Calculated properties

compound  case  functional  remark  EB(Ta 4f7/2) − EB(substrate Ta 4f7/2) [eV]
non-crystalline Ta₂O₅ carrying 4.7 OH per nm² of surface  Ta atom (in Cl3Ta; bonded to 3 Cl, and to 3 O of the surface) of the adsorbed product of the step O-H* + O-TaCl4* → (O)2TaCl3* + HCl (earlier: TaCl5 binds at O-H and loses Cl as HCl), adsorbed at an areal density of 0.79/nm²  PBEsol ΔSCF on r2SCAN+rVV10 geometries  its lab check passed, but had no case like this; one small patch, and a learned potential made the glass; the surface is metastable, as it has a lower form; the product may have lower forms; less sure for a transition metal in a compound  -0.41